Simulation summary

Crystal	Space group	Functional	Result
In2Ti2Al3Sb7	No. 160	r2SCAN meta-GGA	volume 29.9 Å³/atom
RuCu11	C2/m	r2SCAN meta-GGA	density of states within about 0.4 eV of the Fermi level 0.446 states/eV per atom; shear modulus (Hill average) 55.70 GPa; Young's modulus (Hill average) 150.9 GPa; Poisson's ratio (Hill average) 0.355; longitudinal speed of sound in a polycrystal 5.111 km/s; transverse speed of sound in a polycrystal 2.424 km/s
CuAlBr4	No. 82	PET-MAD-S 1.6 (machine-learned potential)	bulk modulus 12 GPa
BiCoO3	No. 160	r2SCAN meta-GGA	density 8.873 g/cm³; mean distance to the nearest neighbour 1.978 Å; lattice constant a 5.458 Å; lattice constant c 6.876 Å; mean distance from the Co site to its 6 nearest neighbours 1.956 Å